First-principles data

1. Sr<sub>2</sub>CdBi<sub>2</sub> (Cmc2<sub>1</sub>, #36): r2SCAN+D3(BJ)-ATM+SOC formation energy -0.88 eV/atom
2. InGa<sub>2</sub>AlSb<sub>4</sub> (Amm2, #38): PBEsol formation energy -0.09 eV/atom
3. MgZn<sub>2</sub>F<sub>6</sub> (P-31m, #162): r²SCAN formation energy -2.97 eV/atom
4. PbSiTe3 (P-31m): rVV10 formation energy -0.14 eV/atom
5. LiCdIrH<sub>6</sub> (F-43m, #216): r²SCAN formation energy -0.28 eV/atom
6. TiPt2S2Se4 (P3m1): HSE06+D3(BJ) formation energy -0.77 eV/atom
7. RbSrMg<sub>4</sub> (F-43m, #216): HSE06 (remark: doubtful: it includes the strain energy of another functional's geometry) formation energy 0.09 eV/atom
8. AlN (P4<sub>2</sub>/mnm, #136): vdW-DF3-opt2 formation energy -1.55 eV/atom; vs experiment: AlN (P63mc): formation enthalpy -76.1 kcal/mol (298 K, dissociation pressure)
9. MoTaW<sub>4</sub> (Cmmm, #65): optB86b-vdW formation energy -0.06 eV/atom
10. BaSrAuSb (F-43m, #216): PBEsol formation energy -0.91 eV/atom
11. LiInS2 (I41/amd): SevenNet-l3i5 (machine-learned potential) formation energy -0.86 eV/atom
12. NiFe<sub>5</sub> (P2/m, #10): HSE06 formation energy -0.04 eV/atom
13. MnZn<sub>3</sub>Se<sub>4</sub> (P-43m, #215): revTPSS (remark: doubtful: it includes the strain energy of another functional's geometry) formation energy -0.53 eV/atom
14. La<sub>2</sub>ZnHgHf<sub>2</sub>As<sub>6</sub> (Pm, #6): PBEsol formation energy -0.87 eV/atom
15. LaZnAl (P-6m2, #187): HSE06 formation energy -0.47 eV/atom
16. HfPtCu2 (P4/mmm): HSE06 formation energy -0.35 eV/atom
17. Sc<sub>3</sub>Ru<sub>2</sub>Ir (P4/mmm, #123): HSE06 formation energy -0.90 eV/atom
18. ZrSe<sub>2</sub>I<sub>2</sub> (C2/m, #12): vdW-DF2 formation energy -1.04 eV/atom
19. SrIn<sub>2</sub>S<sub>4</sub> (I422, #97): r2SCAN+D3(BJ)-ATM formation energy -1.31 eV/atom
20. MgCdS<sub>2</sub> (P1, #1): WC formation energy -1.00 eV/atom
21. Po<sub>3</sub>TeSe<sub>8</sub> (P2/m, #10): vdW-DF2 formation energy -0.04 eV/atom
22. In<sub>2</sub>GaNAs<sub>2</sub> (P3m1, #156): rev-vdW-DF2 formation energy -0.05 eV/atom
23. Zr2MnVPt4 (Cmmm): PBEsol (remark: doubtful) formation energy -0.71 eV/atom
24. Au2P2Se3S (P1): BEEF-vdW formation energy -0.03 eV/atom